Q: What does PBE give for NbTaAsP (Pc, #7) (remark: without LO-TO splitting)?
A: The ω_max(Γ) is 369 cm-1.

Q: What does PBEsol give for MoWGe2Si2 (C2/m, #12) (remark: without LO-TO splitting)?
A: The ω_max(Γ) is 384 cm-1.

Q: What does PET-OMAD-S (machine-learned potential) give for GaInSb2 (P3m1, #156) (remark: without LO-TO splitting)?
A: The ω_max(Γ) is 197 cm-1.

Task: estimate the MACE-MPA-0 (machine-learned potential) result for MgCaH4 (P2_1/m, #11) (remark: without LO-TO splitting).
Answer: ω_max(Γ) 1398 cm-1

Q: What does PET-OMAD-S (machine-learned potential) give for PdPtSi2 (Pmn2_1, #31) (remark: without LO-TO splitting)?
A: The ω_max(Γ) is 396 cm-1.

Task: estimate the PBE+D3(BJ) result for Ga2TeSe (P63mc) (remark: without LO-TO splitting).
Answer: ω_max(Γ) 294 cm-1

Q: What does PET-MAD-S 1.6 (machine-learned potential) give for In5P2As3 (R3m, #160) (remark: without LO-TO splitting)?
A: The ω_max(Γ) is 323 cm-1.

Task: estimate the PET-OMat-S (machine-learned potential) result for Fe2Ni2AsP (R-3m) (remark: without LO-TO splitting).
Answer: ω_max(Γ) 391 cm-1

Task: estimate the PBE result for MoTiP2 (Imm2, #44) (remark: without LO-TO splitting).
Answer: ω_max(Γ) 405 cm-1

Task: estimate the PET-OMAD-S (machine-learned potential) result for AlScSb2 (R3m, #160) (remark: without LO-TO splitting).
Answer: ω_max(Γ) 298 cm-1

Task: estimate the PET-OMat-S+D3(BJ) (machine-learned potential) result for InBPSb (P3m1) (remark: without LO-TO splitting).
Answer: ω_max(Γ) 655 cm-1

Task: estimate the SevenNet-0 (machine-learned potential) result for TiCoNiSi6 (I4mm) (remark: without LO-TO splitting).
Answer: ω_max(Γ) 371 cm-1

Task: estimate the PBE+D3(BJ) result for In2SeS (R3m) (remark: without LO-TO splitting).
Answer: ω_max(Γ) 266 cm-1

Q: What does PBEsol give for Al2Ru6Nb3Ti (P-3m1, #164) (remark: without LO-TO splitting)?
A: The ω_max(Γ) is 318 cm-1.

Task: estimate the PBEsol result for CuCo (P-3m1, #164) (remark: without LO-TO splitting).
Answer: ω_max(Γ) 312 cm-1

Q: What does SevenNet-0 (machine-learned potential) give for Al2PAs (R3m) (remark: without LO-TO splitting)?
A: The ω_max(Γ) is 389 cm-1.

Q: What does PET-OMat-S (machine-learned potential) give for SrAgNiAs2 (I-4m2) (remark: without LO-TO splitting)?
A: The ω_max(Γ) is 207 cm-1.

Task: estimate the r2SCAN result for SnCuAg (I4/mmm, #139) (remark: without LO-TO splitting).
Answer: ω_max(Γ) 176 cm-1

Q: What does MACE-MPA-0 (machine-learned potential) give for Ti5Nb (Cm) (remark: without LO-TO splitting)?
A: The ω_max(Γ) is 203 cm-1.

Q: What does PET-OMat-S+D3(BJ) (machine-learned potential) give for BiSbSeTe2 (C2/m) (remark: without LO-TO splitting)?
A: The ω_max(Γ) is 166 cm-1.

Q: What does PBEsol give for NiTiGe2 (Pmn2_1, #31) (remark: without LO-TO splitting)?
A: The ω_max(Γ) is 319 cm-1.

Task: estimate the MEAM (force field) result for FeCo2Ni3 (C2/m) (remark: without LO-TO splitting).
Answer: ω_max(Γ) 301 cm-1

Task: estimate the PBE result for Zr2PtNiSn2 (R3m) (remark: without LO-TO splitting).
Answer: ω_max(Γ) 219 cm-1

Q: What does PBEsol give for TiHfGe2 (Amm2, #38) (remark: without LO-TO splitting)?
A: The ω_max(Γ) is 274 cm-1.

Task: estimate the PET-OMAD-S (machine-learned potential) result for Al4AsSb3 (R3m, #160) (remark: without LO-TO splitting).
Answer: ω_max(Γ) 345 cm-1

Q: What does PET-OMat-S (machine-learned potential) give for NiPt2Fe (Pmmm, #47) (remark: without LO-TO splitting)?
A: The ω_max(Γ) is 243 cm-1.

Q: What does SevenNet-l3i5 (machine-learned potential) give for PdNiGeSi (Pmn21) (remark: without LO-TO splitting)?
A: The ω_max(Γ) is 364 cm-1.

Task: estimate the PBE result for HgCd3S2Se2 (Cm, #8) (remark: without LO-TO splitting).
Answer: ω_max(Γ) 257 cm-1

Task: estimate the SevenNet-l3i5 (machine-learned potential) result for Si3C2Ge (Imm2, #44) (remark: without LO-TO splitting).
Answer: ω_max(Γ) 654 cm-1

Task: estimate the r2SCAN result for CoVSi (F-43m, #216) (remark: without LO-TO splitting).
Answer: ω_max(Γ) 373 cm-1

Task: estimate the r2SCAN+rVV10 result for a free-standing 2D crystal of carbon (R-3m, #166) (2 ML) (remark: without LO-TO splitting).
Answer: ω_max(Γ) 1603 cm-1

Q: What does PET-MAD-S 1.6 (machine-learned potential) give for NbTaN2 (P-6m2, #187) (remark: without LO-TO splitting)?
A: The ω_max(Γ) is 669 cm-1.